Simulation summary

Within rev-vdW-DF2, CH3CH(CH3)OH* → CH3CH(CH3)O* + H* on the Si-terminated C54-TiSi2(111) surface (remark: this method missed its lab check) is found to have an activation energy (Ea) relative to the adsorbed reactant state of 0.41 eV and a saddle-point energy with respect to the gaseous reactant of -0.16 eV.
surface decomposition of CHCHCH* to CHCHC* + H* on the Al termination of RuAl(100) was studied in r2SCAN+rVV10//rev-vdW-DF2 (remark: the same calculation in rev-vdW-DF2 missed its lab check), where its activation energy (Ea) relative to the adsorbed reactant state equals 1.58 eV.
Within r2SCAN+rVV10//rev-vdW-DF2, SiCl2I2* -> SiClI2* + Cl* on PtSi(011) with Si termination, in the b < a < c setting (remark: the same calculation in rev-vdW-DF2 missed its lab check; a pose with a barely broken bond is lower; further bonds break past the saddle) is found to have an activation energy (Ea) relative to the adsorbed reactant state of 0.36 eV.
CH2CHOH(a) → CH2COH(a) + H(a) on the Ir(111) facet was studied in RPBE//rev-vdW-DF2, where its activation energy (Ea) relative to the adsorbed reactant state equals 0.26 eV and its saddle-point energy with respect to the gaseous reactant equals -0.18 eV.
the reaction MoHCp(CO)3* → MoCp(CO)3* + H* on Mo(110) was studied in optB88-vdW//rev-vdW-DF2 (remark: the same calculation in rev-vdW-DF2 missed its lab check; it probably has a faster way to split), where its activation energy (Ea) relative to the adsorbed reactant state equals 0.01 eV and its saddle-point energy with respect to the gaseous reactant equals -5.22 eV.
Within optB88-vdW//rev-vdW-DF2, the reaction Al(CH3CH(CH2)CH3)(dmap)* → Al(dmap)* + CH3CH(CH2)CH3* on Al-terminated θ-CuAl2(001) (dmap: 1-dimethylamino-2-propoxide) (remark: the same calculation in rev-vdW-DF2 missed its lab check) is found to have an activation energy (Ea) relative to the adsorbed reactant state of 0.71 eV.
the reaction Mo((CH3)3CN)2(N(CH3)2)* → Mo((CH3)3CN)(N(CH3)2)* + (CH3)3CN* on Si-terminated Mo3Si(110) was studied in optB88-vdW//rev-vdW-DF2 (remark: the same calculation in rev-vdW-DF2 missed its lab check), where its activation energy (Ea) relative to the adsorbed reactant state equals 0.83 eV.
the dissociation of adsorbed RuF5 into adsorbed RuF4 and adsorbed F on the Ru/Si-terminated (110) surface of CsCl-type RuSi was studied in RPBE//rev-vdW-DF2, where its activation energy (Ea) relative to the adsorbed reactant state equals 0.99 eV and its saddle-point energy with respect to the gaseous reactant equals -2.17 eV.